| Formula | Space group | System | Theory | Remark | Result |
|---|---|---|---|---|---|
| IrCa2O4 | Pbca | - | r2SCAN | - | principal component of the electric field gradient at the iridium site -18.8 ×10²¹ V/m²; electric field gradient asymmetry η at the iridium nucleus 0.62 |
| AuNp2Sb4 | P-4m2 | Au-197 Mossbauer data | r²SCAN+rVV10 | - | electric quadrupole splitting at the gold nucleus -0.04 mm/s; principal component of the electric field gradient at the gold site -0.37 ×10²¹ V/m²; electric field gradient asymmetry η at the gold nucleus 0.00 |
| ilmenite NbLiO3 | - | lithium-on-niobium antisite | r²SCAN with HSE06 band edges | further charges may be stable | transition level ε(+/-) measured from the VBM 2.17 eV; transition level ε(+/-) measured down from the CBM 3.33 eV; transition level ε(-/4-) measured from the VBM 2.30 eV; transition level ε(-/4-) measured down from the CBM 3.20 eV |
| tetragonal InGaSb2(100) [zincblende (110)] covered by cubic C(110) | - | - | r²SCAN+rVV10 | - | ideal work of separation (W_sep) 2.11 J/m²; interface dipole 1.81 eV |
| AuSO4 | P-1 | at 300 K | r²SCAN+rVV10 | - | percent of heat-carrying phonon scattering due to four-phonon processes 14; coherence contribution to lattice thermal conductivity in percent 6 |
| FeAu2CrS4 | P-3m1 | - | r2SCAN | - | Weiss temperature θW -90 K |
| MnCoAl5 | P4/mmm | - | r²SCAN + SOC | - | orbital magnetic moment of manganese with spins along c 0.015 μ_B; Mn orbital moment for magnetization along the a axis 0.013 μ_B |
| PdSi4P4 | P1 | - | r2SCAN | - | square root of the a-axis mean-square displacement of P at 298 K 0.077 Å; rms displacement of P along the b axis at 298 K 0.075 Å; root-mean-square displacement of phosphorus along the c axis at 298 K 0.076 Å |